Computed values

Q: What does PBEsol give for the (100) surface of ZrCo2P2 (space group I4/mmm) (3.7 Å film)?
A: The density of states within about 0.2 eV of the Fermi level is 0.814 states/eV per atom and the largest spin moment on one atom is 0.000 μB.

Q: What does WC give for tetragonal Ni₂GaSi (space group P4/mmm)?
A: The density of states within about 0.2 eV of the Fermi level is 0.240 states/eV per atom and the mean Fermi velocity is 7.817 10⁵ m/s.

Task: estimate the r²SCAN result for monoclinic CoCr₂Se₄ (space group C2/m).
Answer: density of states within about 0.2 eV of the Fermi level 0.380 states/eV per atom, spin polarisation near the Fermi level 47.03 % and largest spin moment on one atom 3.076 μB

Task: estimate the r²SCAN result for the tetragonal BaIrNiAs₂(100) surface (space group I-4m2) (4.0 Å thick film).
Answer: density of states within about 0.2 eV of the Fermi level 0.793 states/eV per atom

Q: What does PBEsol give for the (010) surface of Pd8Zn3P2 (space group Cmmm) (12.7 Å film)?
A: The density of states within about 0.2 eV of the Fermi level is 0.263 states/eV per atom.

Q: What does HSEsol give for the tetragonal Ta₄Ru₃Al(110) surface (space group P4/mmm) (6.3 Å thick film)?
A: The density of states within about 0.2 eV of the Fermi level is 0.494 states/eV per atom.

Q: What does PBEsol give for the trigonal RuIr₂Co₂(10-10) surface (space group P-3m1) (9.2 Å thick film)?
A: The density of states within about 0.2 eV of the Fermi level is 1.228 states/eV per atom, the spin polarisation near the Fermi level is -19.06 % and the largest spin moment on one atom is 1.871 μB.

Q: What does rVV10 give for monoclinic MnGeS₄ (space group C2/m)?
A: The density of states within about 0.2 eV of the Fermi level is 0.242 states/eV per atom, the spin polarisation near the Fermi level is -4.29 %, the shear modulus (Hill average) is 24.30 GPa, the Young's modulus (Hill average) is 61.85 GPa, the largest spin moment on one atom is 2.697 μB and the Poisson's ratio (Hill average) is 0.273.

Task: estimate the HISS result for the rhombohedral CoNi₂Al₄(0001) surface (space group R-3m) (19.4 Å thick film).
Answer: density of states within about 0.2 eV of the Fermi level 0.122 states/eV per atom

Task: estimate the r2SCAN+SOC result for the tetragonal U₂W(100) surface (space group I4/mmm) (5.1 Å thick film).
Answer: density of states within about 0.2 eV of the Fermi level 2.764 states/eV per atom

Q: What does r²SCAN give for the monoclinic Sc₅Fe(100) surface (space group C2/m) (20.4 Å thick film)?
A: The density of states within about 0.2 eV of the Fermi level is 1.093 states/eV per atom.

Task: estimate the HSE06 result for MgScAu2 (space group P63/mmc).
Answer: density of states within about 0.2 eV of the Fermi level 0.509 states/eV per atom

Task: estimate the HSE06 result for the tetragonal Fe₂TlS₂(100) surface (space group I4/mmm) (3.6 Å thick film) (remark: doubtful).
Answer: density of states within about 0.2 eV of the Fermi level 0.398 states/eV per atom

Q: What does LDA give for tetragonal Ti₂RhSi₂ (space group P4/mbm)?
A: The density of states within about 0.2 eV of the Fermi level is 0.587 states/eV per atom.

Task: estimate the HSE06 result for Fe2CoPtB2 (space group Fmm2).
Answer: density of states within about 0.2 eV of the Fermi level 0.236 states/eV per atom, spin polarisation near the Fermi level -31.73 % and largest spin moment on one atom 2.845 μB

Q: What does HSE06 give for a slab model of the (100) surface of CaAgCuSi₂ (roughly 8 Å in thickness, outermost Ag sites occupied by Pd)?
A: The density of states within about 0.2 eV of the Fermi level is 0.410 states/eV per atom.